formula & space group & functional & result & experimental value \\
\hline
PdO$_{2}$F$_{2}$ & P$\bar{1}$ & r2SCAN+rVV10 shifted to the HSE06 gap & refractive index at 589 nm (at 25° from a) 2.06; refractive index at 589 nm (at 43° from b) 3.06; refractive index at 589 nm (at 32° from c) 4.80 & - \\
PaSr$_{2}$Rb$_{3}$O$_{6}$ & C2/m & r2SCAN shifted to the HSE06 gap & refractive index at 589 nm (perpendicular to the ab plane) 1.79; refractive index at 589 nm (along b) 1.83; refractive index at 589 nm (along a) 1.83 & - \\
Ag$_{2}$NO$_{3}$Cl & Pnma & r2SCAN shifted to the HSE06 gap & refractive index at 589 nm (along a) 1.96; refractive index at 589 nm (along b) 2.09; refractive index at 589 nm (along c) 1.92 & - \\
Tb$_{3}$CuGeSe$_{7}$ & P6$_{3}$, No. 173 & r2SCAN shifted to the HSE06 gap & refractive index at 589 nm (across c) 3.15; refractive index at 589 nm (along c) 3.06 & - \\
C16H14INO & P21 & r2SCAN+rVV10 shifted to the HSE06 gap & refractive index at 589 nm (at 46° from a) 1.69; refractive index at 589 nm (along b) 1.82; refractive index at 589 nm (at 39° from c) 2.08 & - \\
CuNa$_{2}$F$_{4}$ & P2$_{1}$/c & r2SCAN shifted to the HSE06 gap & refractive index at 589 nm (at 33° from a) 1.38; refractive index at 589 nm (at 36° from c) 1.43; refractive index at 589 nm (along b) 1.43 & - \\
PuBa$_{2}$KO$_{6}$ & P2$_{1}$/c & r2SCAN shifted to the HSE06 gap & refractive index at 589 nm (at 11° from c) 2.08; refractive index at 589 nm (along b) 2.10; refractive index at 589 nm (at 24° from a) 2.11 & - \\
BiCa$_{2}$F & P4/nmm & r2SCAN shifted to the HSE06 gap & refractive index at 589 nm (across c) 3.47; refractive index at 589 nm (along c) 2.93 & - \\
Bi$_{2}$CaSrLi$_{2}$ & P$\bar{3}$m1 & r2SCAN shifted to the HSE06 gap + spin-orbit coupling & refractive index at 589 nm (across c) 3.95; refractive index at 589 nm (along c) 4.31 & - \\
InRbPo$_{2}$ & I4/mcm & r2SCAN shifted to the HSE06 gap + spin-orbit coupling & refractive index at 589 nm (across c) 2.96; refractive index at 589 nm (along c) 3.76 & - \\
HfP$_{2}$S$_{6}$ & Fdd2 & r2SCAN+rVV10 shifted to the HSE06 gap & refractive index at 589 nm (along a) 2.31; refractive index at 589 nm (along b) 2.41; refractive index at 589 nm (along c) 2.56 & - \\
Bi$_{3}$AlS$_{6}$ & Cmc2$_{1}$, No. 36 & r2SCAN+rVV10 shifted to the HSE06 gap & refractive index at 589 nm (along a) 3.77; refractive index at 589 nm (along b) 3.69; refractive index at 589 nm (along c) 3.75 & - \\
Sr2AlUS6 & P21/c & r2SCAN shifted to the HSE06 gap & refractive index at 589 nm (at 8° from a) 2.64; refractive index at 589 nm (along b) 2.64; refractive index at 589 nm (nearly perpendicular to the ab plane) 2.65 & - \\
Mn(SeO3)2 & P21/c & r2SCAN+U shifted to the HSE06 gap & refractive index at 589 nm (along b) 2.15; refractive index at 589 nm (nearly perpendicular to the ab plane) 2.15; refractive index at 589 nm (at 3° from a) 2.30 & - \\
NpLi$_{5}$N$_{4}$ & Immm & r2SCAN shifted to the HSE06 gap & refractive index at 589 nm (along a) 3.68; refractive index at 589 nm (along b) 2.63; refractive index at 589 nm (along c) 2.95 & - \\
TbOI & P4/nmm & r2SCAN+rVV10 shifted to the HSE06 gap & refractive index at 589 nm (across c) 2.24; refractive index at 589 nm (along c) 2.10 & - \\
CoLiCsBr$_{4}$ & P2$_{1}$/m & r2SCAN+U+rVV10 shifted to the HSE06 gap & refractive index at 589 nm (along b) 1.79; refractive index at 589 nm (at 16° from a) 1.80; refractive index at 589 nm (at 33° from c) 1.81 & - \\
BaTl$_{2}$Te$_{2}$ & R$\bar{3}$m & r2SCAN+rVV10 shifted to the HSE06 gap & refractive index at 589 nm (across c) 3.64; refractive index at 589 nm (along c) 3.32 & - \\
ZrY$_{2}$Se$_{5}$ & Pnma & r2SCAN shifted to the HSE06 gap & refractive index at 589 nm (along a) 3.43; refractive index at 589 nm (along b) 3.58; refractive index at 589 nm (along c) 3.41 & - \\
C4H6N4O8 & P-1 & r2SCAN+rVV10 shifted to the HSE06 gap & refractive index at 589 nm (at 44° from a) 1.68; refractive index at 589 nm (nearly perpendicular to the ac plane) 1.71; refractive index at 589 nm (at 32° from c) 1.75 & - \\
Sn$_{4}$TeSe$_{3}$ & Pm & r2SCAN+rVV10 shifted to the HSE06 gap & refractive index at 589 nm (at 11° from c) 4.78; refractive index at 589 nm (along b) 5.46; refractive index at 589 nm (at 10° from a) 5.55 & - \\
PbNaRbF$_{6}$ & P312 & r2SCAN shifted to the HSE06 gap & refractive index at 589 nm (across c) 1.43; refractive index at 589 nm (along c) 1.42 & - \\
Pb$_{5}$Cu$_{2}$(CO$_{3}$)(SO$_{4}$)$_{3}$(OH)$_{6}$ & Pmn2$_{1}$ & r2SCAN+rVV10 shifted to the HSE06 gap & refractive index at 589 nm (along a) 1.84; refractive index at 589 nm (along b) 1.82; refractive index at 589 nm (along c) 1.80 & refractive index = 1.866 (caledonite, at 589 nm, single value) \\
Pb$_{3}$Te$_{2}$At$_{2}$ & C2/m & r2SCAN+rVV10 shifted to the HSE06 gap & refractive index at 589 nm (at 21° from c) 4.21; refractive index at 589 nm (at 13° from a) 5.13; refractive index at 589 nm (along b) 5.74 & - \\
IrCuBa$_{2}$O$_{6}$ & I4/mmm & r2SCAN shifted to the HSE06 gap & refractive index at 589 nm (across c) 3.80; refractive index at 589 nm (along c) 2.88 & - \\
TaU$_{3}$K$_{2}$O$_{12}$ & C2/m & r2SCAN+U shifted to the HSE06 gap & refractive index at 589 nm (nearly perpendicular to the bc plane) 1.99; refractive index at 589 nm (along b) 2.00; refractive index at 589 nm (at 6° from c) 2.00 & - \\
Rh$_{3}$Li$_{3}$GeO$_{8}$ & R$\bar{3}$m & r2SCAN shifted to the HSE06 gap & refractive index at 589 nm (across c) 2.43; refractive index at 589 nm (along c) 2.10 & - \\
Ca2LaBiO6 & P21/c & r2SCAN shifted to the HSE06 gap & refractive index at 589 nm (nearly perpendicular to the ab plane) 2.02; refractive index at 589 nm (at 6° from a) 2.07; refractive index at 589 nm (along b) 2.08 & - \\
C$_{12}$H$_{18}$N$_{4}$NiO$_{3}$ & P$\bar{1}$ & r2SCAN+rVV10 shifted to the HSE06 gap & refractive index at 589 nm (at 35° from a) 1.62; refractive index at 589 nm (at 31° from c) 1.80; refractive index at 589 nm (at 46° from b) 2.11 & - \\
TiNb3(PO4)6 & P1 & r2SCAN+U shifted to the HSE06 gap & refractive index at 589 nm (at 17° from c) 1.68; refractive index at 589 nm (at 51° from a) 1.74; refractive index at 589 nm (at 10° from b) 1.82 & - \\
Sn$_{5}$Pt$_{5}$Ta$_{4}$ & I$\bar{4}$ & r2SCAN shifted to the HSE06 gap & refractive index at 589 nm (across c) 6.30; refractive index at 589 nm (along c) 5.80 & - \\
TlAcW2O8 & C2/c & r2SCAN shifted to the HSE06 gap & refractive index at 589 nm (perpendicular to the ab plane) 2.15; refractive index at 589 nm (along a) 2.18; refractive index at 589 nm (along b) 2.21 & - \\